Calculated properties

DFT-r2SCAN gives the (110) surface of Ta18PtGe11 (space group C2) a surface energy of 1.8 J/m².
r²SCAN+rVV10 predicts that the (1 2 1) ZnIn₂SnP₄ surface (space group I4̄, No. 82) has a surface energy of 1.0 J/m².
DFT-r2SCAN gives the (0001) TiPtGa surface (space group P6₃/mmc, No. 194) a surface energy of 1.4 J/m².
DFT-r2SCAN predicts that the (0 1 0) Ca₃PdN surface (space group Pnma, No. 62) has a surface energy of 0.7 J/m².
DFT-r2SCAN predicts that the (2 0 1̄) Na(O₂)₂ surface (space group P2/m, No. 10) (remark: perhaps lowered by a distortion) has a surface energy of 0.3 J/m².
r²SCAN+U predicts that the (101̄1) BaZn₂V₂O₈ surface (space group P3̄, No. 147) has a surface energy of 0.4 J/m².
r²SCAN+rVV10 predicts that the (021) surface of HfTa2C (space group Cmmm) has a surface energy of 3.0 J/m².
DFT-PBEsol gives the (112) surface of ScNiP (space group Pnma) (no spin) a surface energy of 1.9 J/m².
DFT-r2SCAN gives the (4-3-11) surface of La3Pd4 (space group R-3) a surface energy of 0.9 J/m².
r²SCAN+rVV10 predicts that the (0001) surface of CaAl5 (space group P6/mmm) has a surface energy of 1.0 J/m².
r²SCAN+rVV10 gives the (1 0 1) Rb₂ErCl₅ surface (space group Pnma, No. 62) a surface energy of 0.2 J/m².
DFT-r2SCAN predicts that the (3 1 1) fcc Cu surface has a surface energy of 1.8 J/m². In experiments on Cu (Fm-3m), the mean surface energy is 1.67 J/m² (solid-vapour, used for boundary data at 1065 C).
r²SCAN+rVV10 gives the (0001) 1T-HfS₂ surface (space group P3̄m1, No. 164) a surface energy of 0.2 J/m².
DFT-r2SCAN predicts that the (1 1 1) Ti₃AlH surface (space group Pm3̄m, No. 221) has a surface energy of 2.0 J/m².
DFT-r2SCAN gives the (02-21) surface of TiNb2O6 (space group P321) a surface energy of 1.1 J/m².
DFT-r2SCAN gives the (2 0 1) Sr₁₇Cu₁₈ZnP₁₈ surface (space group C2, No. 5) a surface energy of 0.9 J/m².
DFT-r2SCAN gives the (3 3 1) Ti₂TcCo surface (space group Fm3̄m, No. 225) a surface energy of 2.9 J/m².
r²SCAN+rVV10 gives the (0 1 1) Ca₃Ni₂Ga₉ surface (space group Immm, No. 71) (treated as non-magnetic) a surface energy of 1.2 J/m².
r²SCAN+rVV10 predicts that the (3 1 0) petzite Ag₃AuTe₂ surface (remark: perhaps lowered by a distortion) has a surface energy of 0.6 J/m².
DFT-r2SCAN gives the (2 1 0) Zr₃Cu₂Zn surface (space group Fd3̄m, No. 227) a surface energy of 1.9 J/m².
DFT-PBEsol gives the (221) surface of Nb6RhAu (space group Pm-3) a surface energy of 2.7 J/m².
r²SCAN+rVV10 gives the (0 0 1) YIn₇Se₂₀ surface (space group Cm, No. 8) a surface energy of 0.2 J/m².
r²SCAN+rVV10 predicts that the (010) surface of GaAl2N3 (space group Cm) has a surface energy of 2.5 J/m².
DFT-r2SCAN gives the (1 0 0) La₈NbV₇O₃₂ surface (space group P1, No. 1) a surface energy of 0.6 J/m².